DFT-LDA predicts that BN (space group P-6m2) has an E − E(P63/mmc) of -2.18 meV atom⁻¹.